Simulation summary

Migration of the aluminum interstitial in sinoite (disilicon dinitride oxide) (path: the lowest for long-range travel along one line, charge +3) was studied in HSE06 (remark: not checked against measurements), where its E_mig equals 0.73 eV, its migration volume ΔV_m = ∂E_m/∂P equals 13.9 Å3, its biaxial strain sensitivity of the activation energy for migration, (001) plane, tension positive equals -170 meV/% and its strain sensitivity of the diffusion (migration) barrier, ∂E_m/∂ε, uniaxial stress along [100], tension positive equals 74 meV/%.
Within PBEsol, the surface Pt vacancy on I4/mmm Pt2Si(110) with Si termination (ideal cut, lowest-energy termination) (remark: the same calculation in r2SCAN missed its lab check on pure metals' adatoms; may not be converged with the cell's size) is found to have a diffusion barrier E_m perpendicular to [-110] of 1.30 eV and an effective diffusion barrier across [-110], formation energy plus migration barrier, stoichiometric crystal at 300 °C of 1.88 eV.